Computed values

With r2SCAN+rVV10, we obtain for a free-standing (010) film of 6 cation layers cut from monoclinic (P21/c) Hf0.5Zr0.5O2 (Hf and Zr in alternate planes, with 1 HCl taken up on each face per 27 Å² cell) (remark: not checked against measurements; sensitive to the arrangement of H; the k-mesh can miss a band edge) an electron affinity (from the bulk band edge, face with the higher vacuum level) of 4.10 eV and an electron affinity (from the bulk band edge, face with the lower vacuum level) of 4.07 eV.
Calculations on a free-standing (010) film of 6 cation layers cut from polar orthorhombic (Pca21) ZrO2 (polar axis c, with 1 H2O taken up on each face per 27 Å² cell) with r2SCAN+rVV10 (remark: not checked against measurements; sensitive to the arrangement of H; the k-mesh can miss a band edge) yield an electron affinity (from the bulk band edge, mean of both faces) of 2.53 eV.
Calculations on an unsupported 6-cation-layer HfO₂ (010) slab cleaved from the monoclinic P21/c phase (O → 2 F substitution, 2 per 26 Å² on each side) with HSE06 on r2SCAN+rVV10 geometries (remark: not checked against measurements; the k-mesh can miss a band edge) yield an electron affinity (from the bulk band edge, mean of both faces) of 4.28 eV.
With one-shot HSE06 on r2SCAN+rVV10 orbitals and geometries, we obtain for an unsupported (112) thin film of I41/amd anatase TiO₂ with a thickness of 6 metal-atom layers (before adsorption) (remark: not checked against measurements; one-shot gaps come out too wide in this compound; the k-mesh can miss a band edge) an electron affinity (from the bulk band edge, mean of both faces) of 4.81 eV.